Simulation summary

| formula | space group | case | method | result |
|---|---|---|---|---|
| ordered Sn<sub>0.5</sub>Ge<sub>0.25</sub>Si<sub>0.25</sub> | No. 160 | - | DFT (PBE) | volume 29.0 Å³ per atom |
| Al<sub>2</sub>As<sub>5</sub>Ga<sub>2</sub>In | No. 8 | ε_[010] = +1%, uniaxial | DFT (PBEsol) | hole mass (harmonic mean over directions) 0.096 m_e; energy relative to the unstrained cell 0.729 meV/atom; uniaxial stress, positive in tension 0.955 GPa |